At the B3LYP-D4/C-PCM with 12 explicit outer waters level, [TiO(HPO4)(H2O)4] in water (octahedral, singlet, ligand bound by 1 phosphoryl O, protonated at phosphoryl O; ligand, in any protonation state: phosphate) shows a Ti–O(ligand phosphoryl) bond distance (mean) of 1.932 Å, a Ti–oxo bond length (avg.) of 1.644 Å, a ⟨r(Ti–OH2)⟩ of 2.248 Å, a number of hydrogen bonds accepted from the solute by outer-shell water molecules of 7 and a count of accepted hydrogen bonds from outer-sphere water of 6.